Relaxed structures from a DFT study of Ti on C's site in SiC (P63mc)

They can include metastable forms and reference structures, such as a clean host or a free molecule. Learned potentials proposed many of the starting structures, and made any amorphous part.

A periodic cell (C47Si48Ti, charge -1, net moment 1 μB), relaxed in HSE06 with forces of up to 0.22 eV/Å left:
96
Lattice="0 0 10.0772 9.2335 5.3309 0 0 10.6619 0" pbc="T T T"
Si 0.018 0.02 0.013
Si 0.015 5.336 0.009
Si 6.176 5.34 0.009
Si 1.554 7.997 0.022
Si 4.617 8.013 -0.001
Si 7.723 7.998 0.013
Si 3.091 10.669 0.009
Si 6.165 10.672 0.022
Si 7.711 13.316 -0.001
C 1.738 2.778 1.764
C 0.013 5.329 1.897
C 6.187 5.346 1.912
C 3.114 5.355 1.882
C 1.559 7.996 1.908
C 4.595 8.028 1.877
C 7.681 8.03 1.907
C 0.024 10.63 1.907
C 3.085 10.67 1.897
C 6.167 10.676 1.908
C 4.658 13.342 1.883
C 7.713 13.29 1.878
Si 0.193 1.886 1.99
Si 1.575 4.472 2.515
Si 4.636 4.451 2.531
Si 0.024 7.102 2.532
Si 3.088 7.114 2.532
Si 6.096 7.157 2.506
Si 4.625 9.794 2.532
Si 6.168 12.442 2.532
Si 3.123 12.452 2.515
Si 7.71 15.026 2.505
Si 1.554 9.767 2.564
Si 7.699 9.787 2.565
Ti 8.269 6.551 3.748
C 3.042 1.772 4.395
C 1.519 4.411 4.395
C 4.627 4.446 4.418
C 0.012 7.114 4.423
C 3.098 7.08 4.423
C 6.149 7.125 4.407
C 4.631 9.778 4.424
C 6.144 12.466 4.423
C 7.709 15.087 4.406
C 1.599 9.707 4.456
C 7.669 9.854 4.456
Si 1.299 2.526 4.882
Si 4.585 2.671 5.027
Si 0.014 5.339 5.038
Si 3.069 5.298 5.027
Si 4.635 7.995 5.042
Si 3.094 10.666 5.038
Si 7.705 13.34 5.042
Si 6.175 5.34 5.065
Si 1.569 7.96 5.055
Si 6.141 10.703 5.055
Si 7.666 8.129 5.222
Si 0.102 10.567 5.221
C 1.492 2.636 6.874
C 0.013 5.336 6.929
C 3.082 5.33 6.912
C 6.173 5.338 6.938
C 1.548 7.982 6.943
C 4.619 8.001 6.937
C 3.091 10.666 6.929
C 6.15 10.673 6.944
C 4.619 13.327 6.912
C 7.702 13.323 6.937
C 7.663 8.045 7.057
C 0.028 10.607 7.056
Si 3.064 3.544 7.491
Si 0.013 3.566 7.575
Si 1.552 6.214 7.566
Si 4.622 6.221 7.559
Si 7.713 6.227 7.565
Si 0.015 8.845 7.615
Si 3.079 8.888 7.562
Si 6.13 8.914 7.615
Si 7.701 11.546 7.563
Si 1.558 11.551 7.575
Si 4.62 11.56 7.566
Si 6.162 14.216 7.558
C 3.127 3.58 9.377
C 0.028 3.576 9.456
C 1.558 6.223 9.464
C 4.637 6.232 9.458
C 7.703 6.222 9.466
C 0.018 8.867 9.489
C 3.081 8.896 9.456
C 6.151 8.905 9.49
C 7.707 11.544 9.456
C 1.574 11.56 9.457
C 4.631 11.562 9.464
C 6.179 14.223 9.458
Si 1.603 2.7 10.002
Si 4.632 2.68 10.067
Si 3.1 5.333 10.067

A periodic cell (C47Si48Ti, charge -2), relaxed in HSE06 with forces of up to 0.29 eV/Å left:
96
Lattice="0 0 10.0772 9.2335 5.3309 0 0 10.6619 0" pbc="T T T"
Si 0.021 0.076 0.041
Si 0.014 5.339 0.01
Si 6.181 5.343 0.012
Si 1.55 8.003 0.024
Si 7.772 7.974 0.042
Si 3.094 10.667 0.009
Si 6.168 10.666 0.024
Si 0.148 1.86 1.835
C 1.727 2.771 1.8
C 0.007 5.327 1.901
C 3.113 5.349 1.885
C 6.201 5.354 1.923
C 1.558 7.984 1.908
C 4.575 8.022 1.873
C 7.635 8.06 1.946
C 0.028 10.575 1.944
C 3.081 10.665 1.899
C 6.157 10.682 1.907
C 4.652 13.345 1.886
C 7.699 13.275 1.874
Si 1.571 4.461 2.52
Si 4.639 4.453 2.534
Si 0.018 7.102 2.531
Si 3.082 7.106 2.529
Si 6.079 7.182 2.514
Si 4.623 9.788 2.53
Si 6.157 12.439 2.529
Si 3.111 12.453 2.52
Si 7.724 14.999 2.513
Si 1.553 9.748 2.575
Si 7.681 9.796 2.576
Ti 8.268 6.548 3.692
C 3.054 1.772 4.4
C 1.526 4.422 4.401
C 4.633 4.449 4.42
C 0.015 7.114 4.424
C 3.101 7.082 4.424
C 6.144 7.131 4.407
C 4.632 9.78 4.424
C 6.146 12.468 4.424
C 7.711 15.079 4.406
C 1.605 9.703 4.463
C 7.669 9.862 4.464
Si 1.308 2.532 4.88
Si 4.59 2.674 5.029
Si 0.017 5.342 5.038
Si 3.075 5.302 5.03
Si 4.638 7.997 5.043
Si 3.097 10.666 5.037
Si 7.708 13.341 5.043
Si 6.19 5.348 5.056
Si 1.571 7.96 5.058
Si 6.143 10.704 5.059
Si 7.682 8.115 5.193
Si 0.097 10.588 5.19
C 1.497 2.639 6.873
C 4.621 2.667 6.917
C 0.013 5.341 6.926
C 3.084 5.33 6.917
C 6.173 5.338 6.93
C 1.548 7.983 6.947
C 4.623 8.003 6.94
C 3.094 10.665 6.925
C 6.151 10.674 6.948
C 7.705 13.326 6.94
C 7.669 8.046 7.038
C 0.031 10.612 7.035
Si 3.063 3.543 7.503
Si 0.014 3.57 7.57
Si 6.163 3.559 7.56
Si 1.552 6.215 7.57
Si 4.627 6.22 7.56
Si 7.714 6.228 7.555
Si 0.017 8.857 7.621
Si 3.081 8.89 7.564
Si 6.141 8.911 7.622
Si 1.561 11.549 7.57
Si 7.704 11.547 7.565
Si 4.621 11.56 7.57
C 0.033 3.597 9.441
C 3.117 3.573 9.389
C 7.69 6.215 9.447
C 1.594 11.554 9.441
C 1.558 6.226 9.467
C 4.637 6.229 9.461
C 0.018 8.884 9.496
C 3.084 8.894 9.456
C 6.166 8.897 9.497
C 7.707 11.548 9.457
C 4.635 11.56 9.466
C 6.176 14.224 9.461
Si 1.574 2.683 10.026
Si 4.627 2.678 10.071
Si 3.096 5.329 10.07
Si 4.622 8.012 10.076
Si 7.713 13.322 10.075

A periodic cell (C47Si48Ti, charge -4), relaxed in HSE06 with forces of up to 0.13 eV/Å left:
96
Lattice="0 0 10.0772 9.2335 5.3309 0 0 10.6619 0" pbc="T T T"
Si 1.539 7.999 0.03
Si 4.614 8.001 0.019
Si 3.079 10.659 0.014
Si 6.157 10.661 0.03
Si 9.232 10.663 0.014
Si 7.698 13.323 0.019
Si 0.001 0.084 0.052
Si 7.767 7.955 0.052
C 1.748 2.783 1.774
Si 0.167 1.874 1.884
C 6.115 5.307 1.851
C 3.084 5.353 1.881
C 1.552 7.982 1.911
C 4.598 7.999 1.897
C 7.631 8.041 1.937
C 0.009 10.586 1.939
C 3.075 10.655 1.903
C 6.151 10.681 1.91
C 9.226 10.659 1.903
C 4.64 13.321 1.881
C 7.69 13.31 1.897
Si 4.604 4.435 2.5
Si 7.677 4.443 2.516
Si 1.556 4.46 2.522
Si 0.004 7.111 2.534
Si 3.084 7.106 2.529
Si 6.145 7.092 2.515
Si 4.623 9.774 2.534
Si 3.103 12.444 2.521
Si 6.158 12.445 2.529
Si 1.533 9.752 2.567
Si 7.672 9.777 2.567
Ti 8.369 6.612 3.791
C 3.043 1.773 4.4
C 1.519 4.415 4.4
C 4.633 4.452 4.401
C 0.017 7.114 4.425
C 3.11 7.08 4.426
C 6.162 7.134 4.418
C 4.631 9.786 4.426
C 6.146 12.481 4.426
C 7.722 15.098 4.418
C 1.621 9.68 4.455
C 7.654 9.892 4.455
Si 1.236 2.493 4.862
Si 4.582 2.675 5.017
Si 0.013 5.341 5.032
Si 3.07 5.298 5.017
Si 6.197 5.355 5.05
Si 4.654 8 5.045
Si 3.093 10.669 5.032
Si 7.716 13.358 5.045
Si 1.575 7.952 5.061
Si 6.135 10.716 5.061
Si 7.638 8.17 5.233
Si 0.122 10.529 5.231
C 1.48 2.632 6.876
C 4.605 2.663 6.907
C 0 5.334 6.925
C 3.07 5.322 6.907
C 6.158 5.332 6.926
C 4.606 7.999 6.942
C 3.08 10.661 6.925
C 7.692 13.317 6.942
C 1.542 7.972 6.952
C 6.136 10.677 6.952
C 7.643 8.056 7.073
C 0.026 10.589 7.071
Si 3.047 3.536 7.496
Si 4.612 6.218 7.548
Si 7.707 6.226 7.544
Si 6.152 14.212 7.548
Si 0 3.561 7.573
Si 1.541 6.205 7.567
Si 0.007 8.839 7.633
Si 3.071 8.884 7.569
Si 6.118 8.914 7.634
Si 1.545 11.547 7.573
Si 7.691 11.545 7.569
Si 4.606 11.559 7.568
C 0.021 3.593 9.444
C 3.108 3.571 9.38
C 4.613 6.233 9.441
C 7.664 6.201 9.439
C 1.584 11.548 9.445
C 6.165 14.205 9.441
C 1.543 6.221 9.463
C 0.004 8.874 9.508
C 3.075 8.887 9.464
C 6.148 8.894 9.509
C 7.696 11.546 9.463
C 4.62 11.553 9.463
Si 1.559 2.677 10.021
Si 4.617 2.675 10.068
Si 3.086 5.327 10.068
Si 6.138 5.32 10.061

A periodic cell (C47Si48Ti, charge -3, net moment 1 μB), relaxed in HSE06 with forces of up to 0.12 eV/Å left:
96
Lattice="0 0 10.0772 9.2335 5.3309 0 0 10.6619 0" pbc="T T T"
Si 0.01 0.078 0.042
Si 0.006 5.335 0.009
Si 1.546 7.998 0.025
Si 4.619 8.004 0.01
Si 7.769 7.963 0.042
Si 3.087 10.661 0.009
Si 6.162 10.664 0.025
Si 7.705 13.323 0.01
Si 0.156 1.864 1.84
C 1.737 2.776 1.782
C 3.095 5.349 1.878
C 6.143 5.32 1.87
C 1.558 7.982 1.907
C 4.597 8.005 1.887
C 7.638 8.049 1.938
C 0.021 10.583 1.938
C 3.079 10.658 1.898
C 6.154 10.682 1.907
C 9.232 10.659 1.898
C 4.644 13.329 1.878
C 7.696 13.301 1.887
Si 4.616 4.44 2.51
Si 1.562 4.458 2.518
Si 0.01 7.109 2.529
Si 3.088 7.104 2.525
Si 6.125 7.119 2.512
Si 4.625 9.777 2.529
Si 3.106 12.446 2.518
Si 6.16 12.445 2.526
Si 7.693 15.069 2.512
Si 1.544 9.748 2.569
Si 7.677 9.786 2.569
Ti 8.363 6.603 3.759
C 3.051 1.771 4.397
C 1.523 4.42 4.397
C 4.633 4.449 4.405
C 0.018 7.115 4.422
C 3.111 7.079 4.422
C 6.16 7.129 4.41
C 4.635 9.783 4.422
C 6.147 12.478 4.422
C 7.718 15.093 4.41
C 1.62 9.682 4.456
C 7.657 9.886 4.456
Si 1.264 2.506 4.865
Si 4.586 2.673 5.017
Si 0.015 5.342 5.031
Si 3.072 5.298 5.017
Si 6.197 5.352 5.047
Si 4.651 7.997 5.039
Si 3.097 10.666 5.03
Si 7.714 13.352 5.039
Si 1.578 7.95 5.056
Si 6.137 10.715 5.057
Si 7.657 8.156 5.219
Si 0.121 10.547 5.216
C 1.489 2.634 6.871
C 4.613 2.665 6.907
C 0.007 5.337 6.922
C 3.078 5.324 6.907
C 6.165 5.334 6.923
C 1.548 7.974 6.947
C 4.616 8.001 6.938
C 3.087 10.661 6.922
C 6.143 10.677 6.948
C 7.701 13.322 6.938
C 7.652 8.053 7.061
C 0.03 10.594 7.059
Si 3.054 3.538 7.494
Si 4.62 6.217 7.549
Si 7.71 6.226 7.544
Si 6.157 14.216 7.549
Si 0.006 3.565 7.569
Si 1.547 6.207 7.565
Si 0.014 8.843 7.628
Si 3.077 8.886 7.564
Si 6.128 8.914 7.629
Si 1.554 11.547 7.568
Si 7.698 11.545 7.564
Si 4.611 11.56 7.565
C 0.027 3.594 9.439
C 3.112 3.571 9.38
C 4.622 6.23 9.444
C 7.674 6.205 9.439
C 1.589 11.55 9.44
C 6.17 14.211 9.444
C 1.55 6.221 9.461
C 0.012 8.875 9.502
C 3.08 8.888 9.459
C 6.155 8.896 9.503
C 7.701 11.547 9.459
C 4.626 11.555 9.461
Si 1.568 2.68 10.018
Si 4.621 2.674 10.065
Si 3.09 5.327 10.065
Si 6.155 5.328 10.067

A periodic cell (C47Si48Ti), relaxed in HSE06:
96
Lattice="0 0 10.0772 9.2335 5.3309 0 0 10.6619 0" pbc="T T T"
Si 0.017 5.337 0.005
Si 6.18 5.343 0.003
Si 1.556 7.995 0.021
Si 3.093 10.67 0.005
Si 6.165 10.674 0.021
C 1.72 2.768 1.749
C 0.021 5.335 1.892
C 3.12 5.355 1.88
C 6.196 5.352 1.912
C 1.558 8.002 1.907
C 4.599 8.03 1.873
C 7.721 8.023 1.901
C 0.038 10.668 1.901
C 3.094 10.674 1.892
C 6.172 10.672 1.907
C 4.661 13.348 1.88
C 7.717 13.292 1.873
Si 0.23 1.907 2.19
Si 1.579 4.482 2.506
Si 4.642 4.455 2.534
Si 0.027 7.103 2.533
Si 3.088 7.117 2.532
Si 6.099 7.165 2.493
Si 4.627 9.797 2.533
Si 3.134 12.45 2.506
Si 6.17 12.441 2.533
Si 7.718 15.023 2.493
Si 1.567 9.777 2.559
Si 7.713 9.793 2.559
Ti 8.16 6.488 3.741
C 3.035 1.773 4.389
C 1.516 4.404 4.389
C 4.628 4.447 4.42
C 0.012 7.111 4.423
C 3.093 7.082 4.421
C 6.137 7.133 4.405
C 4.627 9.78 4.423
C 6.143 12.461 4.421
C 7.709 15.072 4.404
C 1.589 9.715 4.453
C 7.671 9.843 4.453
Si 1.33 2.543 4.891
Si 4.587 2.671 5.027
Si 0.01 5.337 5.04
Si 3.07 5.3 5.027
Si 4.623 8 5.047
Si 3.09 10.664 5.04
Si 7.703 13.328 5.048
Si 6.174 5.339 5.077
Si 1.565 7.962 5.057
Si 6.142 10.697 5.057
Si 7.66 8.118 5.228
Si 0.089 10.569 5.226
C 1.486 2.633 6.864
C 4.618 2.666 6.91
C 0.013 5.333 6.931
C 3.082 5.328 6.91
C 6.174 5.339 6.942
C 1.548 7.98 6.944
C 4.616 8.002 6.941
C 3.088 10.668 6.931
C 6.149 10.674 6.944
C 7.702 13.32 6.941
C 7.661 8.045 7.058
C 0.027 10.605 7.057
Si 3.066 3.545 7.486
Si 0.008 3.565 7.572
Si 1.552 6.212 7.563
Si 4.623 6.22 7.556
Si 7.713 6.227 7.56
Si 0.015 8.84 7.611
Si 3.076 8.89 7.562
Si 6.127 8.916 7.612
Si 1.555 11.547 7.572
Si 7.701 11.542 7.562
Si 4.619 11.561 7.563
Si 6.162 14.216 7.556
C 3.124 3.578 9.377
C 0.027 3.566 9.459
C 1.559 6.222 9.461
C 4.639 6.233 9.456
C 7.714 6.228 9.469
C 0.015 8.867 9.492
C 3.079 8.897 9.455
C 6.149 8.903 9.492
C 7.708 11.541 9.455
C 1.565 11.564 9.459
C 4.631 11.562 9.461
C 6.18 14.225 9.455
Si 1.61 2.704 9.984
Si 4.637 2.68 10.062
Si 3.103 5.337 10.062
Si 4.612 8.012 10.072
Si 7.707 8.009 10.075
Si 0.019 10.663 10.075
Si 7.708 13.312 10.072

A periodic cell (C47Si48Ti, charge -2, net moment 2 μB), relaxed in HSE06 with forces of up to 0.17 eV/Å left:
96
Lattice="0 0 10.0772 9.2335 5.3309 0 0 10.6619 0" pbc="T T T"
Si 0.014 0.074 0.034
Si 0.01 5.339 0.007
Si 1.551 8.001 0.024
Si 4.627 8.007 0.014
Si 7.768 7.968 0.033
Si 3.092 10.663 0.007
Si 6.167 10.667 0.024
Si 7.71 13.328 0.013
Si 0.161 1.868 1.802
C 1.737 2.777 1.786
C 0.007 5.332 1.898
C 6.139 5.319 1.872
C 3.098 5.354 1.881
C 1.56 7.992 1.909
C 4.611 8.012 1.896
C 7.663 8.033 1.938
C 0.018 10.613 1.939
C 3.085 10.663 1.897
C 6.165 10.679 1.908
C 4.649 13.329 1.881
C 7.708 13.312 1.896
Si 4.614 4.439 2.512
Si 1.566 4.464 2.52
Si 0.018 7.112 2.531
Si 3.094 7.11 2.53
Si 6.132 7.106 2.511
Si 4.631 9.783 2.531
Si 3.112 12.448 2.52
Si 6.168 12.448 2.53
Si 7.684 15.083 2.51
Si 1.554 9.761 2.563
Si 7.692 9.79 2.563
Ti 8.361 6.604 3.772
C 3.054 1.769 4.399
C 1.523 4.423 4.399
C 4.624 4.444 4.407
C 0.02 7.124 4.423
C 3.115 7.08 4.426
C 6.175 7.117 4.42
C 4.643 9.78 4.423
C 6.151 12.482 4.426
C 7.715 15.114 4.421
C 1.631 9.682 4.451
C 7.663 9.895 4.451
Si 1.276 2.512 4.872
Si 4.586 2.67 5.024
Si 0.02 5.349 5.035
Si 3.068 5.299 5.024
Si 4.653 7.998 5.047
Si 3.106 10.666 5.035
Si 7.716 13.354 5.047
Si 6.165 5.334 5.053
Si 1.583 7.951 5.06
Si 6.141 10.72 5.06
Si 7.645 8.192 5.224
Si 0.146 10.518 5.222
C 1.495 2.638 6.871
C 4.616 2.665 6.911
C 0.009 5.34 6.924
C 3.079 5.327 6.911
C 6.164 5.333 6.927
C 4.621 8 6.942
C 3.092 10.662 6.924
C 7.702 13.326 6.942
C 1.55 7.98 6.95
C 6.149 10.676 6.951
C 7.657 8.043 7.06
C 0.025 10.603 7.058
Si 3.058 3.54 7.498
Si 0.013 3.566 7.569
Si 1.549 6.21 7.569
Si 4.618 6.219 7.556
Si 7.705 6.223 7.566
Si 0.013 8.848 7.629
Si 3.082 8.887 7.568
Si 6.132 8.911 7.63
Si 7.701 11.549 7.568
Si 1.558 11.552 7.569
Si 4.615 11.56 7.569
Si 6.158 14.213 7.556
C 0.029 3.597 9.439
C 3.116 3.574 9.383
C 4.624 6.233 9.45
C 7.674 6.205 9.446
C 1.593 11.55 9.44
C 6.173 14.212 9.45
C 1.553 6.225 9.464
C 0.016 8.88 9.503
C 3.087 8.888 9.463
C 6.16 8.898 9.504
C 4.631 11.556 9.464
C 7.704 11.553 9.463
Si 1.575 2.684 10.015
Si 4.624 2.674 10.066
Si 3.091 5.33 10.066
Si 6.153 5.327 10.067

A periodic cell (C47Si48Ti, charge -1, net moment 3 μB), relaxed in HSE06 with forces of up to 0.36 eV/Å left:
96
Lattice="0 0 10.0772 9.2335 5.3309 0 0 10.6619 0" pbc="T T T"
Si 0.015 0.027 0.023
Si 0.012 5.338 0.008
Si 1.555 7.996 0.021
Si 4.619 8.007 0.01
Si 7.728 7.993 0.022
Si 3.092 10.665 0.008
Si 6.165 10.673 0.021
Si 7.707 13.322 0.01
C 1.75 2.784 1.763
C 0.01 5.337 1.895
C 6.142 5.321 1.868
C 3.102 5.357 1.878
C 1.562 7.996 1.904
C 4.615 8.011 1.892
C 7.691 8.023 1.926
C 0.024 10.642 1.927
C 3.091 10.663 1.894
C 6.169 10.679 1.904
C 4.654 13.332 1.878
C 7.71 13.315 1.892
Si 0.215 1.899 2.024
Si 4.617 4.441 2.51
Si 1.57 4.476 2.514
Si 0.02 7.115 2.53
Si 3.094 7.113 2.529
Si 6.136 7.111 2.499
Si 4.636 9.784 2.53
Si 3.124 12.445 2.514
Si 6.17 12.448 2.529
Si 7.689 15.084 2.499
Si 1.559 9.764 2.554
Si 7.698 9.792 2.554
Ti 8.292 6.564 3.825
C 3.035 1.767 4.394
C 1.512 4.407 4.394
C 4.624 4.444 4.406
C 0.017 7.122 4.423
C 3.11 7.073 4.423
C 6.178 7.122 4.426
C 1.634 9.678 4.442
C 4.639 9.778 4.423
C 7.662 9.9 4.442
C 6.143 12.48 4.423
C 7.72 15.114 4.427
Si 1.278 2.514 4.884
Si 4.579 2.671 5.022
Si 0.017 5.349 5.035
Si 3.066 5.293 5.022
Si 4.645 7.995 5.045
Si 3.104 10.664 5.035
Si 7.709 13.348 5.045
Si 6.156 5.329 5.066
Si 1.582 7.946 5.056
Si 6.136 10.721 5.056
Si 7.642 8.214 5.215
Si 0.164 10.505 5.213
C 1.49 2.635 6.87
C 0.008 5.335 6.928
C 3.076 5.327 6.907
C 6.163 5.333 6.938
C 1.547 7.982 6.945
C 4.619 8 6.937
C 3.087 10.663 6.928
C 6.149 10.672 6.945
C 4.615 13.324 6.907
C 7.701 13.324 6.937
C 7.664 8.04 7.048
C 0.025 10.61 7.047
Si 3.061 3.541 7.489
Si 0.012 3.563 7.576
Si 1.549 6.211 7.566
Si 4.615 6.22 7.555
Si 7.706 6.223 7.571
Si 0.01 8.849 7.618
Si 3.08 8.885 7.565
Si 6.131 8.908 7.618
Si 7.699 11.549 7.564
Si 1.555 11.553 7.575
Si 4.617 11.559 7.566
Si 6.157 14.21 7.555
C 3.123 3.577 9.374
C 4.626 6.234 9.447
C 6.175 14.213 9.447
C 0.026 3.575 9.459
C 1.553 6.223 9.46
C 7.695 6.217 9.466
C 0.016 8.872 9.496
C 3.084 8.892 9.459
C 6.154 8.901 9.496
C 7.706 11.549 9.458
C 1.572 11.558 9.459
C 4.628 11.557 9.46
Si 1.599 2.698 10.003
Si 4.629 2.675 10.063
Si 3.094 5.333 10.063
Si 6.155 5.328 10.066

A periodic cell (C47Si48Ti, charge -1, net moment 1 μB), relaxed in HSE06:
96
Lattice="0 0 10.0772 9.2335 5.3309 0 0 10.6619 0" pbc="T T T"
Si 0.011 5.332 0.008
Si 1.555 7.99 0.022
Si 4.616 8.01 0.01
Si 3.086 10.668 0.008
Si 6.16 10.676 0.023
Si 7.708 13.316 0.009
C 1.745 2.782 1.726
C 0.015 5.334 1.893
C 6.153 5.327 1.877
C 3.11 5.36 1.877
C 1.565 7.997 1.906
C 4.626 8.022 1.89
C 7.721 8.012 1.885
C 0.029 10.673 1.884
C 3.09 10.669 1.893
C 6.171 10.68 1.906
C 4.659 13.337 1.877
C 7.723 13.32 1.89
Si 0.241 1.914 2.12
Si 4.628 4.446 2.517
Si 1.575 4.478 2.51
Si 0.025 7.108 2.533
Si 3.103 7.117 2.536
Si 6.144 7.11 2.508
Si 4.631 9.792 2.533
Si 3.128 12.45 2.51
Si 6.178 12.453 2.537
Si 7.693 15.09 2.507
Si 1.558 9.775 2.552
Si 7.707 9.786 2.552
Ti 8.352 6.599 3.855
C 3.035 1.771 4.388
C 1.515 4.405 4.389
C 4.626 4.446 4.408
C 0.013 7.115 4.422
C 3.105 7.075 4.425
C 6.16 7.123 4.413
C 1.614 9.687 4.443
C 4.632 9.779 4.423
C 7.659 9.878 4.443
C 6.142 12.475 4.425
C 7.713 15.098 4.413
Si 1.25 2.498 4.879
Si 4.578 2.671 5.02
Si 0.015 5.338 5.032
Si 3.066 5.292 5.02
Si 4.641 7.996 5.044
Si 3.094 10.667 5.032
Si 7.709 13.345 5.044
Si 6.171 5.337 5.06
Si 1.574 7.95 5.053
Si 6.135 10.712 5.053
Si 7.621 8.186 5.252
Si 0.13 10.5 5.25
C 1.491 2.635 6.881
C 4.615 2.664 6.906
C 0.006 5.331 6.928
C 3.078 5.327 6.906
C 6.168 5.335 6.937
C 1.546 7.977 6.943
C 4.611 8.001 6.938
C 3.083 10.663 6.928
C 6.144 10.674 6.944
C 7.698 13.317 6.938
C 7.649 8.049 7.079
C 0.025 10.593 7.077
Si 3.062 3.542 7.482
Si 0.009 3.559 7.574
Si 1.549 6.207 7.561
Si 4.617 6.221 7.552
Si 7.711 6.226 7.56
Si 0.01 8.833 7.617
Si 3.074 8.884 7.563
Si 6.118 8.915 7.618
Si 7.695 11.543 7.563
Si 1.55 11.552 7.573
Si 4.613 11.561 7.561
Si 6.159 14.212 7.552
C 3.132 3.582 9.368
C 4.631 6.236 9.449
C 6.179 14.216 9.449
C 0.024 3.567 9.458
C 1.553 6.217 9.459
C 7.701 6.221 9.464
C 0.016 8.855 9.493
C 3.079 8.893 9.459
C 6.14 8.91 9.493
C 7.704 11.544 9.459
C 1.564 11.561 9.458
C 4.624 11.56 9.459
Si 1.615 2.707 9.978
Si 4.634 2.678 10.062
Si 3.099 5.336 10.062
Si 6.163 5.333 10.071
Si 7.7 8.004 10.074
Si 0.011 10.66 10.073

A periodic cell (C47Si48Ti, charge +4, net moment 2 μB), relaxed in DD-RSH-CAM:
96
Lattice="0 0 10.0772 9.2335 5.3309 0 0 10.6619 0" pbc="T T T"
Si 0.011 5.341 0.004
Si 3.088 5.345 0.001
Si 1.551 7.995 0.01
Si 3.092 10.666 0.003
Si 6.16 10.673 0.01
Si 4.634 13.33 0.001
C 1.677 2.746 1.816
C 0.013 5.324 1.896
C 6.181 5.346 1.93
C 3.101 5.352 1.895
C 9.23 5.351 1.913
C 1.534 8.008 1.9
C 4.559 8.044 1.869
C 7.711 7.983 1.913
C 3.079 10.677 1.896
C 6.164 10.651 1.899
C 4.647 13.337 1.895
C 7.707 13.254 1.869
Si 0.178 1.88 2.084
Si 6.026 7.166 2.409
Si 7.68 14.963 2.409
Si 4.611 4.439 2.536
Si 1.564 4.487 2.514
Si 0.023 7.091 2.53
Si 3.057 7.117 2.529
Si 1.567 9.772 2.537
Si 4.613 9.802 2.53
Si 7.707 9.799 2.537
Si 3.129 12.439 2.514
Si 6.153 12.417 2.529
Ti 7.916 6.347 3.611
C 3.055 1.766 4.405
C 1.519 4.429 4.405
C 4.599 4.433 4.423
C 0.007 7.115 4.422
C 3.086 7.1 4.419
C 6.157 7.121 4.422
C 1.583 9.75 4.428
C 4.626 9.777 4.422
C 7.696 9.823 4.428
C 6.151 12.448 4.419
C 7.706 15.099 4.422
Si 1.611 2.707 5.079
Si 3.073 5.331 5.058
Si 6.078 5.286 5.12
Si 0.009 5.352 5.064
Si 1.553 7.964 5.065
Si 4.586 8.019 5.067
Si 3.1 10.659 5.064
Si 6.135 10.69 5.065
Si 4.613 13.323 5.058
Si 7.699 13.29 5.067
Si 7.58 8.177 5.199
Si 0.099 10.472 5.199
C 1.521 2.655 6.929
C 0.007 5.336 6.938
C 3.078 5.336 6.931
C 1.542 7.994 6.941
C 4.62 7.997 6.941
C 3.086 10.665 6.938
C 6.155 10.665 6.941
C 4.621 13.324 6.931
C 7.696 13.329 6.941
C 6.154 5.33 6.96
C 7.692 8.01 6.998
C 0.011 10.652 6.998
Si 3.103 3.568 7.546
Si 0.01 3.579 7.58
Si 1.545 6.221 7.577
Si 4.608 6.226 7.58
Si 7.69 6.216 7.576
Si 0.008 8.85 7.596
Si 3.075 8.889 7.568
Si 6.13 8.909 7.596
Si 1.566 11.546 7.58
Si 7.697 11.545 7.569
Si 4.622 11.554 7.577
Si 6.157 14.204 7.58
C 3.119 3.577 9.427
C 1.552 0.9 9.466
C 0.016 3.559 9.466
C 1.549 6.223 9.467
C 4.628 6.231 9.471
C 7.7 6.222 9.461
C 0.007 8.876 9.479
C 3.073 8.898 9.454
C 6.152 8.895 9.479
C 7.703 11.539 9.454
C 4.625 11.557 9.467
C 6.171 14.22 9.471
Si 1.599 2.7 9.99
Si 7.693 8.003 10.031
Si 0.005 10.657 10.031
Si 6.162 5.335 10.067
Si 4.599 8.013 10.054
Si 7.7 13.303 10.054
